SrZn2Sb2 (space group P4/nmm), (201) surface
functional: r²SCAN+rVV10
vacuum work function: 3.8 eV

LiCrTe₂O₆ (space group P3)
functional: HSE06, on the structure from r²SCAN+U, of the electrons alone, at long wavelengths
refractive index: 1.990
optical birefringence: 0.202

Cu2MoO4 (space group P2/c)
functional: r²SCAN+U
E_f: -1.3 eV per atom

FeMn₈Ge₇N₁₆ (space group P4̄), double counting: fixed, bands: r2scan, kelvin: 900
functional: r²SCAN+DMFT at 900 K with a fixed double counting
change in resistivity ρ on lowering the assumed scattering rate from Γ to Γ/10: 1 %
thermoelectric power factor S²σ of the paramagnetic phase at 900 K from DMFT: 0.0 μW/(cm K²)
paramagnetic DMFT electronic thermal conductivity at 900 K: 1.3 W m⁻¹ K⁻¹

Al₂MgSi₃O₁₀ (space group P1̄)
functional: r²SCAN with the gap of HSE06, with independent particles
largest principal refractive index in the long-wavelength limit: 1.68
oscillator energy in the single-oscillator model of refractive index dispersion: 15.0 eV

AgIrRa₆ (space group R3)
functional: r2SCAN
total magnetic moment per atom: 0.0 μB/atom

GaPON2 (space group C2/m), temperature: 300, grain: 20
functional: r2SCAN
κL along c at 300 K (r2SCAN-BTE): 27.39 W m⁻¹ K⁻¹

SbOF (space group P212121)
functional: r²SCAN+D4
calculated energy gap: 4.1 eV

InNb₆Si (space group P4̄)
functional: r2SCAN
calculated energy gap: 0.0 eV

(100)-oriented ZnMgSiO₄ surface (space group Pnma)
functional: r2SCAN
ionisation energy: 5.4 eV

RuSi (space group F4̄3m)
functional: HSEsol
V/N: 18 A^3/atom

Te₃S (space group P3₁21), temperature: 600, bands: hse06, carriers: electrons, doping: 19
functional: AMSET without the carriers' screening of phonons (r²SCAN's bands fitted to HSE06's, with spin-orbit coupling)
μn at 600 K from AMSET: 38 cm2/V·s
second-best-axis μn at 600 K computed with AMSET: 37 cm2/V·s
fraction of electron scattering due to polar phonons in the pure crystal at 600 K: 79 %
1/τ_POP (electrons, pure crystal, 600 K): 54.5 per ps
electron mobility at n = 10¹⁹ cm⁻³ and 600 K (AMSET): 34 cm2/V·s
AMSET n-type conductivity at 600 K for n = 10¹⁹ cm⁻³: 55 S/cm

YBaLiSe₃ (space group Cmcm)
functional: r²SCAN+rVV10
shear modulus of elasticity: 27 GPa
Young's modulus of elasticity: 68 GPa

(110)-oriented YTe₂ surface (space group P4/nmm)
functional: r²SCAN+rVV10
vacuum work function: 4.4 eV

PbCu2SiS4 (space group P3121)
functional: HSE06
total magnetic moment per atom: 0.0 μB/atom

Al₄Mg₃Ca₃C₄O₄ (space group R3̄m)
functional: HSE06
calculated energy gap: 2.8 eV